Computed values

HfN (Fm-3m), dissolved Os, rich limits set by the pure elements or spontaneous vacancies, ignoring other compounds by optB86b-vdW on r²SCAN geometries (remark: the same calculation in r2SCAN missed its lab check) => equilibrium E$_{a}$ for Hf-vacancy-assisted diffusion from the ground-state site, Hf-rich 4.67 eV, activation energy for N-vacancy-mediated diffusion at equilibrium under Hf-rich conditions, referenced to the most stable site 3.17 eV, activation energy for Hf-vacancy-mediated diffusion at equilibrium under N-rich conditions, referenced to the most stable site 2.60 eV, equilibrium E$_{a}$ for N-vacancy-assisted diffusion from the ground-state site, N-rich 7.73 eV